Calculated properties

vdW-DF-C09 gives trigonal LuScH₂Br₄ (P3̄m1, #164) (superlattice with 2/2 periodicity) a hole mass (harmonic mean over directions) of 1.804 m_e.

SCAN predicts that Pd4Ag2ZnHg (P4/mmm) (1 + 1 superlattice) has a density of states within about 0.4 eV of the Fermi level of 0.263 states/eV per atom.

PBEsol gives monoclinic ZrScCu₂Si₂ (P2₁/m, #11) (superlattice with 1/1 periodicity) a density of states within about 0.4 eV of the Fermi level of 0.473 states/eV per atom.

HSEsol gives orthorhombic FeCoC (P2₁2₁2, #18) (superlattice with 2/2 periodicity) (remark: doubtful: the cell isn't fully relaxed) a net magnetic moment of 0.95 μB/atom.

PBEsol gives orthorhombic Zr₂Ir₃Ni₃ (Pmmm, #47) a volume of 14.1 Å³/atom.

rev-vdW-DF2 gives hexagonal WNbS₄ (P6̄m2, #187) a formation energy of -1.08 eV/atom.

PBEsol predicts that CdSnN2 (I-42d) has a reflectance at 589 nm of 22.89 %, a refractive index at 589 nm of 2.657, an extinction coefficient at 589 nm of 0.639, a refractive index at 193 nm of 2.169 and an extinction coefficient at 193 nm of 1.207.

optB86b-vdW gives orthorhombic Hf₂IrPdSi₂ (Pmc2₁, #26) (superlattice with 1/1 periodicity) a density of states within about 0.4 eV of the Fermi level of 0.514 states/eV per atom.

LDA predicts that tetragonal Y₃ZrIr₄ (P4/mmm, #123) has a calculated band gap of 0.00 eV.

LDA gives tetragonal Zr₂Ge (I4/mcm, #140) a density of states within about 0.4 eV of the Fermi level of 0.608 states/eV per atom.

PET-OMat-S (machine-learned potential) predicts that tetragonal CeZrS₄ (P4/mmm, #123) (superlattice with 1/1 periodicity) has a bulk modulus of 88 GPa.

r²SCAN predicts that trigonal In₂AlGaN₃As (P3m1, #156) (superlattice with 2/2 periodicity) has a density of states within about 0.4 eV of the Fermi level of 0.062 states/eV per atom.